Simulation summary

compound; case; theory; remark; ¹¹⁵In C_Q [MHz]; quadrupole asymmetry parameter η
amorphous indium gallium zinc oxide with an atomic ratio of In:Ga:Zn = 2:1:2; "In atom (bonded to 4 O; 3.13 Å from the defect) at two interstitial H from a split H2 (charge 0; as one H on metal and a hydroxyl; the metals nearest to either H are Zn at 1.6 Å, In at 2.7 Å, In at 2.8 Å, Zn at 2.8 Å and In at 3.1 Å)"; r2SCAN meta-GGA; "such values missed their lab check, which had only other elements; a learned potential made the glass"; -291; 0.41